Simulation summary

compound  symmetry  system  theory  remark  result
InGaZnO4  P2/m  H_{i}-O_{i} complex, Ga and Zn ordered in rows, charge -1, C1 but nearly Cs symmetry, local vibrational mode: the 4th highest of 4 found about its light atoms  DFT-r2SCAN  its lab check passed, but had no case like this; the defect has a further local mode, which wasn't calculated  harmonic wavenumber 804 cm-1; harmonic wavenumber (¹⁸O in place of ¹⁶O at the defect's O) 801 cm-1
gas-phase oxidative addition Ru(cymene) + H2 → RuH2(cymene)  -  cymene: p-cymene  PBE0-D3(BJ)//ωB97X-D3(BJ) (ωB97X-V for some structures)  the same calculation in ωB97M-V missed its lab check on activation energies; DFT didn't confirm the whole path  transition-state enthalpy at 298 K (relative to the separated reactants, triplet path, step 2 of 2) -73.3 kJ/mol
gaseous GeO(OH)2  -  name: dihydroxooxogermanium  ωB97X-D3(BJ)  -  shortest Ge-O distance (center to ligand) 1.630 Å; longest Ge-O distance (center to ligand) 1.742 Å; smallest O-Ge-O angle 102 degrees; largest O-Ge-O angle 129 degrees
3-cation-layer free-standing (0001) slab of hexagonal wurtzite AlN (P63mc)  -  2×2 cell, with 3 × (OH⁻ added on the positive face and H⁺ added on the negative face) per 33 Å² cell  one-shot HSE06 on r²SCAN+rVV10 orbitals and geometries  not checked against measurements  surface energy (mean of both faces, relative to the crystal and free H2O at 0 K) -0.07 J/m2; energy relative to the bulk wurtzite (P63mc) phase and free H2O at 0 K -22.6 meV per cation
the gas-phase dissociation Si2Br6⁺ → SiBr3⁺ + SiBr3  -  parent molecule: hexabromodisilane  ωB97M-V//ωB97X-D3(BJ)  not checked against measurements  dissociation energy at 0 K 1.34 eV
HfSi2  Cmcm  migration of a lattice Hf atom into a neighboring V_Hf site, 3.58 Å jump with fractional vector 0, -0.21, -0.5  RPBE  not checked against measurements; another atom leaves its site on the way  energy barrier 5.13 eV
amorphous Cu50Ta50 with an Cu vacancy  -  mean over sites  PBEsol on r²SCAN geometries  not checked against measurements; a learned potential made the glass; only 2 sites gave a value; sites were chosen for an easy hop of the host's atom  formation energy (against bulk Cu) 1.16 eV
alpha-quartz SiO2  P3221  Cd on Si's site, net spin 0 μB at charge 0 and 1 μB at charge -1  DFT-HSE06  it has rearranged away from the named sites; a lower electronic state was found; the carrier changes its orbital on the way; one vibration describes it poorly; such barriers missed their lab check, and real ones can be far lower  Marcus capture barrier (electron capture at charge 0) 0.10 eV; classical capture barrier from the configuration-coordinate curves (hole capture at charge -1) 0.02 eV; Marcus capture barrier (hole capture at charge -1) 0.05 eV
amorphous HfO2 with 6.7 OH per nm²  -  O atom (bonded to C and Si, and to Hf of the surface) of intact adsorbed SiMe3(OEt), coverage 0.84 per nm²  HSE06 ΔSCF on r²SCAN+rVV10 geometries  its lab check passed, but had no case like this; one small patch, and a learned potential made the glass  core-level O 1s binding energy (from the vacuum level of the adsorbate-free surface, calibrated to one measured line) 537.09 eV; core-level O 1s binding-energy shift (relative to the substrate's own line) 2.74 eV
P21/c HfO2 with N substituting on 6.25% of anion sites, charge-balanced by O vacancies at 3.12% site concentration  -  stress-free, Hf32O58N4 cell  r²SCAN+rVV10  not checked against measurements  shortest edge of the pseudocubic cell 5.116 Å; middle edge of the pseudocubic cell 5.170 Å; longest edge of the pseudocubic cell 5.287 Å
the reaction CH3C(C)CCH* → CH3CC* + CHC* on Ru(0001)  -  -  optB88-vdW//rev-vdW-DF2  the same calculation in rev-vdW-DF2 missed its lab check  activation barrier from the adsorbed reactant 1.32 eV
germanium–antimony neutral-atom pair in isolation  -  lowest electronic state found, relative to the separate atoms  scalar-relativistic Hartree-Fock  not checked against measurements  interaction energy (1.3 Å apart) 49.39 eV; interaction energy (1.4 Å apart) 32.72 eV; interaction energy (1.5 Å apart) 21.58 eV; interaction energy (1.6 Å apart) 14.02 eV; interaction energy (1.8 Å apart) 5.388 eV; interaction energy (2 Å apart) 1.621 eV
Si(110) surface with Cl termination  -  reaction P(SiH3)3(g) + Cl* → P(SiH3)2* + SiH3Cl(g) (exchange with a surface group; the two bonds swap partners) at a surface Si atom, 1.25 nm² cell  RPBE//r²SCAN+rVV10  not checked against measurements; includes the strain of a crowded layer; the saddle may be that of another motion  activation barrier (from the adsorbed state) 4.83 eV; transition-state energy (relative to the separated reactants) 5.04 eV; reverse barrier (from the adsorbed products) 3.73 eV; overall barrier (largest rise from any state to a later one, desorption included) 5.04 eV
reaction Rh(acac)(cod)* → Rh(CH3C(O)CHC(CH2)O)(cod)* + H* on Rh(111) precovered with 2.5 CH3 per nm²  -  1.57 nm² cell, acac: acetylacetonate, cod: 1,5-cyclooctadiene  rev-vdW-DF2  this method missed its lab check on clean surfaces' barriers; the search may have missed a lower arrangement of the layer; any barrier to entering the layer is left out  energy of the transition state relative to the gas-phase reactant -2.02 eV
In-substituted IrSi(011) (Si-terminated, one Si → In, site depth 1.5 Å)  -  axes b < a < c  r²SCAN+rVV10 on rescaled rev-vdW-DF2 geometries  the same calculation in rev-vdW-DF2 missed its lab check on pure metals; metastable, as the impurity lies lower away from the site  substitution energy (In taken from gaseous InH3 minus 3/2 H2, Si returned to solid Si) 0.22 eV
gas-phase reaction Se(NEt2)2 → Se(NHEt)(NEt2) + C2H4  -  -  CCSD(T)//PBE0-D3(BJ)  not checked against measurements  reaction enthalpy at 298 K 77.3 kJ/mol